First-principles data

Within r2SCAN+rVV10 shifted to the HSE06 gap, Na3Pu2SbTe6 in C2/m is found to have a refractive index at long wavelengths of 2.79, an electronic permittivity of 7.81, a refractive index at 589 nm of 3.31, a birefringence at long wavelengths of 0.276, a birefringence at 589 nm of 0.664 and an onset of direct absorption at 1 per μm of 2.06 eV.
triclinic TiICl₂ in P1̄, triclinic was studied in r2SCAN+U+rVV10 shifted to the HSE06 gap, where its refractive index at long wavelengths equals 2.06, its electronic permittivity equals 4.23, its refractive index at 589 nm equals 2.18, its birefringence at long wavelengths equals 0.099, its birefringence at 589 nm equals 0.139 and its onset of direct absorption at 1 per μm equals 2.49 eV.
Within r2SCAN+rVV10 shifted to the HSE06 gap, hexagonal Cs₆PbS₄ in P6₃mc, hexagonal is found to have a refractive index at long wavelengths of 2.07, an electronic permittivity of 4.29, a refractive index at 589 nm of 2.24, a birefringence at long wavelengths of 0.037, a birefringence at 589 nm of 0.090 and an onset of direct absorption at 1 per μm of 2.53 eV.
Within r2SCAN+rVV10 shifted to the HSE06 gap, Rb2LaCeS4 in P2/m is found to have a refractive index at long wavelengths of 1.98, an electronic permittivity of 3.93, a refractive index at 589 nm of 2.03, a birefringence at long wavelengths of 0.087, a birefringence at 589 nm of 0.101 and a Abbe number of 26.
monoclinic KAgHfSeS₂ in P2₁/m, monoclinic was studied in r2SCAN shifted to the HSE06 gap, where its refractive index at long wavelengths equals 2.51, its electronic permittivity equals 6.32, its refractive index at 589 nm equals 2.77, its birefringence at long wavelengths equals 0.263, its birefringence at 589 nm equals 0.373 and its onset of direct absorption at 1 per μm equals 2.25 eV.
tetragonal Ba₅Gd₈Zn₄O₂₁ in I4/m, tetragonal was studied in r2SCAN shifted to the HSE06 gap, where its refractive index at long wavelengths equals 2.01, its electronic permittivity equals 4.05, its refractive index at 589 nm equals 2.05, its birefringence at long wavelengths equals 0.014, its birefringence at 589 nm equals 0.015 and its Abbe number equals 39.
Within r2SCAN+rVV10 shifted to the HSE06 gap, monoclinic C₅H₄N₄O in C2/c, monoclinic is found to have a refractive index at long wavelengths of 1.85, an electronic permittivity of 3.41, a refractive index at 589 nm of 1.91, a birefringence at long wavelengths of 0.362, a birefringence at 589 nm of 0.415 and a Abbe number of 18.
Tl4BiCl7 in C2/m was studied in r2SCAN+rVV10 shifted to the HSE06 gap, where its refractive index at long wavelengths equals 2.14, its electronic permittivity equals 4.58, its refractive index at 589 nm equals 2.26, its birefringence at long wavelengths equals 0.108, its birefringence at 589 nm equals 0.189 and its onset of direct absorption at 1 per μm equals 2.82 eV.
triclinic Sr₂FeTeO₆ in P1̄, triclinic was studied in r2SCAN+U shifted to the HSE06 gap, where its refractive index at long wavelengths equals 1.97, its electronic permittivity equals 3.89, its refractive index at 589 nm equals 2.02, its birefringence at long wavelengths equals 0.016, its birefringence at 589 nm equals 0.016 and its onset of direct absorption at 1 per μm equals 3.34 eV.
orthorhombic Rb₃AuBr₆ in Immm, orthorhombic was studied in r2SCAN+rVV10 shifted to the HSE06 gap, where its refractive index at long wavelengths equals 2.15, its electronic permittivity equals 4.61, its refractive index at 589 nm equals 2.84, its birefringence at long wavelengths equals 0.419, its birefringence at 589 nm equals 1.991 and its onset of direct absorption at 1 per μm equals 1.65 eV.
orthorhombic BaB₂S₆ in Cmce, orthorhombic was studied in r2SCAN shifted to the HSE06 gap, where its refractive index at long wavelengths equals 2.21, its electronic permittivity equals 4.90, its refractive index at 589 nm equals 2.29, its birefringence at long wavelengths equals 0.067, its birefringence at 589 nm equals 0.081 and its Abbe number equals 21.
Within r2SCAN+rVV10 shifted to the HSE06 gap, Ba2MnZrS5 in Cmc21 is found to have a refractive index at long wavelengths of 2.46, an electronic permittivity of 6.05, a refractive index at 589 nm of 2.69, a birefringence at long wavelengths of 0.160, a birefringence at 589 nm of 0.246 and an onset of direct absorption at 1 per μm of 2.10 eV.
orthorhombic Ba₃La₂Cr₂Ti₃O₁₅ in Cmmm, orthorhombic was studied in r2SCAN+U shifted to the HSE06 gap, where its refractive index at long wavelengths equals 2.27, its electronic permittivity equals 5.14, its refractive index at 589 nm equals 2.36, its birefringence at long wavelengths equals 0.030, its birefringence at 589 nm equals 0.045 and its Abbe number equals 17.
Within r2SCAN shifted to the HSE06 gap, trigonal Cs₃AcAs₂O₆ in P3̄m1, trigonal is found to have a refractive index at long wavelengths of 1.81, an electronic permittivity of 3.27, a refractive index at 589 nm of 1.85, a birefringence at long wavelengths of 0.059, a birefringence at 589 nm of 0.065 and a Abbe number of 30.
Within r2SCAN shifted to the HSE06 gap + SOC, monoclinic PbN₂Br₂ in C2/m, monoclinic is found to have a refractive index at long wavelengths of 1.97, an electronic permittivity of 3.89, a refractive index at 589 nm of 2.08, a birefringence at long wavelengths of 0.120, a birefringence at 589 nm of 0.144 and a Abbe number of 12.
Within r2SCAN shifted to the HSE06 gap, monoclinic Ba₃Si₄P₆ in P2₁/m, monoclinic is found to have a refractive index at long wavelengths of 2.93, an electronic permittivity of 8.58, a refractive index at 589 nm of 3.33, a birefringence at long wavelengths of 0.165, a birefringence at 589 nm of 0.172 and an onset of direct absorption at 1 per μm of 1.98 eV.